Simulation summary

- amorphous gallium-zinc oxide (2:1 Ga:Zn), O atom (bonded to 2 Ga and 1 Zn; 3.05 Å from the defect) at an O vacancy (charge 0; the missing O was bonded to 3 Ga; nearest metals Ga at 1.4 Å, Ga at 1.6 Å, Ga at 2.0 Å, Zn at 3.4 Å and Ga at 3.5 Å): r2SCAN meta-GGA (remark: such values missed their lab check; a learned potential made the glass) ¹⁷O quadrupolar coupling constant C_Q 5.41 MHz, asymmetry parameter η of the electric field gradient tensor 0.25
- amorphous gallium-zinc oxide (5:1 Ga:Zn), O atom (bonded to 3 Ga at 1.89 to 1.92 Å) (the higher in coupling of 2 such), defect-free, quenched sample 5: HSE06 on r2SCAN geometries (remark: such values missed their lab check; a learned potential made the glass) ¹⁷O quadrupolar coupling constant C_Q 6.41 MHz
- a-In–Ga–Zn–O with cation ratio In:Ga:Zn = 1:2:1, O atom (bonded to 3 Ga; 3.30 Å from the defect) at an O vacancy holding one H (charge -1; as H on metal; the missing O was bonded to 1 In and 2 Zn; nearest metals Zn at 1.7 Å, Zn at 1.9 Å, In at 2.3 Å, Ga at 3.3 Å and Ga at 3.7 Å): HSE06 on r2SCAN geometries (remark: such values missed their lab check; a learned potential made the glass; metals trap two of the electrons, and in HSE06 such forms are almost never as stable as charge +1) ¹⁷O quadrupolar coupling constant C_Q 4.64 MHz
- a-In–Ga–Zn–O with cation ratio In:Ga:Zn = 5:1:3, O atom (bonded to 3 In and 1 Zn; 2.89 Å from the defect) at an O vacancy holding one H (charge +1; as H on metal; the missing O was bonded to 2 In and 2 Zn; nearest metals Zn at 1.8 Å, In at 2.2 Å, In at 2.2 Å, Zn at 2.9 Å and Zn at 3.5 Å): LAK on r2SCAN geometries (remark: such values missed their lab check; a learned potential made the glass) ¹⁷O quadrupolar coupling constant C_Q -2.02 MHz
- amorphous indium-zinc oxide (5:1 In:Zn), O atom (bonded to 3 In and 1 Zn at 2.02 to 2.44 Å), defect-free, quenched sample 7: HSE06 on r2SCAN geometries (remark: such values missed their lab check; a learned potential made the glass; the sign means little, as η is near 1) ¹⁷O quadrupolar coupling constant C_Q 2.88 MHz
- amorphous In-Ga-Zn oxide (In:Ga:Zn = 5:1:6), O atom (bonded to 1 In and 3 Zn; 3.07 Å from the defect) (the higher in coupling of 2 such) at an O vacancy (charge 0; the missing O was bonded to 4 Zn; nearest metals Zn at 1.5 Å, Zn at 1.6 Å, Zn at 1.7 Å, Zn at 2.9 Å and Zn at 3.2 Å): r2SCAN meta-GGA (remark: such values missed their lab check; a learned potential made the glass) ¹⁷O quadrupolar coupling constant C_Q 1.67 MHz, asymmetry parameter η of the electric field gradient tensor 0.32
- a-In–Ga–Zn–O with cation ratio In:Ga:Zn = 4:1:1, O atom (bonded to 2 In and 1 Zn at 1.96 to 2.05 Å), defect-free, quenched sample 5: r2SCAN meta-GGA (remark: such values missed their lab check; a learned potential made the glass) ¹⁷O quadrupolar coupling constant C_Q 4.72 MHz, asymmetry parameter η of the electric field gradient tensor 0.69
- amorphous Ga2O3 (a-Ga2O3), O atom (bonded to 3 Ga; 3.00 Å from the defect) at an O vacancy (charge +2; the missing O was bonded to 4 Ga; nearest metals Ga at 2.1 Å, Ga at 2.1 Å, Ga at 2.3 Å, Ga at 2.4 Å and Ga at 3.1 Å): LAK on r2SCAN geometries (remark: such values missed their lab check; a learned potential made the glass) ¹⁷O quadrupolar coupling constant C_Q 5.40 MHz
- amorphous indium-gallium oxide (1:5 In:Ga), O atom (bonded to 3 Ga; 3.15 Å from the defect) at interstitial H (charge -1; as a hydroxyl; nearest metals Ga at 2.3 Å, Ga at 2.8 Å, Ga at 2.8 Å, Ga at 2.8 Å and Ga at 3.2 Å): HSE06 on r2SCAN geometries (remark: such values missed their lab check; a learned potential made the glass; the structure isn't a minimum in HSE06; metals trap two of the electrons, and in HSE06 such forms are almost never as stable as charge +1; the sign means little, as η is near 1) ¹⁷O quadrupolar coupling constant C_Q -3.40 MHz
- a-In–Ga–Zn–O with cation ratio In:Ga:Zn = 10:1:1, O atom (bonded to 4 In at 2.12 to 2.31 Å), defect-free, quenched sample 5: r2SCAN meta-GGA (remark: such values missed their lab check; a learned potential made the glass) ¹⁷O quadrupolar coupling constant C_Q 2.42 MHz, asymmetry parameter η of the electric field gradient tensor 0.55
- a-In–Ga–Zn–O with cation ratio In:Ga:Zn = 2:1:3, O atom (bonded to 2 In and 2 Zn; 3.69 Å from the defect) at interstitial H (charge -1; as a hydroxyl; nearest metals Zn at 2.1 Å, Zn at 2.3 Å, Zn at 2.4 Å, In at 2.5 Å and In at 2.7 Å): HSE06 on r2SCAN geometries (remark: such values missed their lab check; a learned potential made the glass; the structure isn't a minimum in HSE06; metals trap two of the electrons, and in HSE06 such forms are almost never as stable as charge +1; includes a lasting rearrangement of the glass) ¹⁷O quadrupolar coupling constant C_Q 3.80 MHz
- amorphous gallium-zinc oxide (1:2 Ga:Zn), O atom (bonded to 1 Ga and 2 Zn; to 1 Ga and 3 Zn without the defect; 3.02 Å from the defect) at an O vacancy holding one H (charge -1; as H on metal; the missing O was bonded to 1 Ga and 3 Zn; nearest metals Zn at 1.8 Å, Zn at 1.9 Å, Zn at 1.9 Å, Ga at 2.3 Å and Zn at 3.2 Å): HSE06 on r2SCAN geometries (remark: such values missed their lab check; a learned potential made the glass; metals trap two of the electrons, and in HSE06 such forms are almost never as stable as charge +1) ¹⁷O quadrupolar coupling constant C_Q 4.58 MHz
- amorphous InGaZnO4 (a-InGaZnO4), O atom (bonded to 2 In, 1 Ga and 1 Zn; 3.89 Å from the defect) at an O vacancy holding one H (charge -1; as H on metal; the missing O was bonded to 2 In and 1 Zn; nearest metals In at 1.8 Å, In at 1.9 Å, Zn at 2.2 Å, Ga at 2.8 Å and Ga at 3.0 Å): LAK on r2SCAN geometries (remark: such values missed their lab check; a learned potential made the glass; the structure isn't a minimum in HSE06; it may ionize in a larger cell; metals trap two of the electrons, and in HSE06 such forms are almost never as stable as charge +1) ¹⁷O quadrupolar coupling constant C_Q -2.71 MHz
- amorphous In-Ga-Zn oxide (In:Ga:Zn = 3:2:1), O atom (bonded to 3 In and 1 Ga at 1.91 to 2.29 Å), defect-free, quenched sample 7: HSE06 on r2SCAN geometries (remark: such values missed their lab check; a learned potential made the glass) ¹⁷O quadrupolar coupling constant C_Q 3.29 MHz
- amorphous In-Ga-Zn oxide (In:Ga:Zn = 2:3:1), O atom (bonded to 3 In and 1 Ga; 3.80 Å from the defect) at interstitial H (charge -1; as H on metal; nearest metals In at 1.8 Å, Ga at 1.9 Å, In at 2.5 Å, Zn at 2.6 Å and In at 3.2 Å): LAK on r2SCAN geometries (remark: such values missed their lab check; a learned potential made the glass; usually not the lowest form at this charge) ¹⁷O quadrupolar coupling constant C_Q 2.50 MHz
- a-In–Ga–Zn–O with cation ratio In:Ga:Zn = 1:3:6, O atom (bonded to 1 Ga and 3 Zn; 3.09 Å from the defect) (the higher in coupling of 2 such) at an O vacancy (charge 0; the missing O was bonded to 1 Ga and 3 Zn; nearest metals Zn at 1.4 Å, Ga at 1.6 Å, Zn at 2.4 Å, Zn at 2.6 Å and Zn at 3.3 Å): r2SCAN meta-GGA (remark: such values missed their lab check; a learned potential made the glass; includes a lasting rearrangement of the glass) ¹⁷O quadrupolar coupling constant C_Q 3.00 MHz, asymmetry parameter η of the electric field gradient tensor 0.20
- amorphous In-Ga oxide (In:Ga = 3:1), O atom (bonded to 3 In and 1 Ga; 2.66 Å from the defect) at an O vacancy holding two H (charge 0; as two H on metals; the missing O was bonded to 2 In and 2 Ga; nearest metals Ga at 1.8 Å, In at 2.3 Å, Ga at 2.5 Å, In at 2.6 Å and Ga at 3.5 Å): HSE06 on r2SCAN geometries (remark: such values missed their lab check; a learned potential made the glass) ¹⁷O quadrupolar coupling constant C_Q -4.27 MHz
- amorphous Ga-Zn oxide (Ga:Zn = 1:1), O atom (bonded to 1 Ga and 3 Zn; 3.12 Å from the defect) at an O vacancy with one H 2.2 Å away (charge -1; as H on metal; the missing O was bonded to 1 Ga and 3 Zn; the metals nearest to the vacant site are Zn at 1.5 Å, Zn at 1.9 Å, Zn at 2.1 Å, Ga at 2.3 Å and Ga at 3.4 Å): r2SCAN meta-GGA (remark: such values missed their lab check; a learned potential made the glass; the structure isn't a minimum in HSE06; metals trap two of the electrons; the sign means little, as η is near 1) ¹⁷O quadrupolar coupling constant C_Q -2.03 MHz, asymmetry parameter η of the electric field gradient tensor 0.93
- amorphous gallium-zinc oxide (1:5 Ga:Zn), O atom (bonded to 4 Zn at 1.93 to 2.09 Å), defect-free, quenched sample 7: r2SCAN meta-GGA (remark: such values missed their lab check; a learned potential made the glass) ¹⁷O quadrupolar coupling constant C_Q 2.42 MHz, asymmetry parameter η of the electric field gradient tensor 0.70
- amorphous In-Ga-Zn oxide (In:Ga:Zn = 3:1:1), O atom (bonded to 2 In and 1 Zn; 2.61 Å from the defect) at an O vacancy holding two H (charge 0; as two H on metals; the missing O was bonded to 2 In and 1 Ga; nearest metals In at 1.8 Å, Ga at 2.0 Å, In at 2.9 Å, Zn at 3.1 Å and In at 3.3 Å): r2SCAN meta-GGA (remark: such values missed their lab check; a learned potential made the glass; includes a lasting rearrangement of the glass) ¹⁷O quadrupolar coupling constant C_Q 3.40 MHz, asymmetry parameter η of the electric field gradient tensor 0.89
- a-In–Ga–Zn–O with cation ratio In:Ga:Zn = 1:4:1, O atom (bonded to 3 Ga and 1 Zn at 1.96 to 2.01 Å), defect-free, quenched sample 5: r2SCAN meta-GGA (remark: such values missed their lab check; a learned potential made the glass) ¹⁷O quadrupolar coupling constant C_Q -2.81 MHz, asymmetry parameter η of the electric field gradient tensor 0.12
- amorphous In-Ga oxide (In:Ga = 1:2), O atom (bonded to 3 In at 2.10 to 2.11 Å), defect-free, quenched sample 6: HSE06 on r2SCAN geometries (remark: such values missed their lab check; a learned potential made the glass) ¹⁷O quadrupolar coupling constant C_Q 3.22 MHz
- amorphous indium-zinc oxide (1:3 In:Zn), O atom (bonded to 2 In and 2 Zn at 1.96 to 2.26 Å), defect-free, quenched sample 5: r2SCAN meta-GGA (remark: such values missed their lab check; a learned potential made the glass; the sign means little, as η is near 1) ¹⁷O quadrupolar coupling constant C_Q -2.71 MHz, asymmetry parameter η of the electric field gradient tensor 0.98
- amorphous In-Ga-Zn oxide (In:Ga:Zn = 2:1:2), O atom (bonded to 1 In, 1 Ga and 1 Zn; 2.87 Å from the defect) at interstitial H (charge -1; as a hydroxyl; nearest metals Ga at 2.3 Å, Zn at 2.4 Å, In at 2.9 Å, Zn at 3.1 Å and In at 3.3 Å): r2SCAN meta-GGA (remark: such values missed their lab check; a learned potential made the glass; the structure isn't a minimum in HSE06; metals trap two of the electrons, and in HSE06 such forms are almost never as stable as charge +1; includes a lasting rearrangement of the glass) ¹⁷O quadrupolar coupling constant C_Q 4.84 MHz, asymmetry parameter η of the electric field gradient tensor 0.41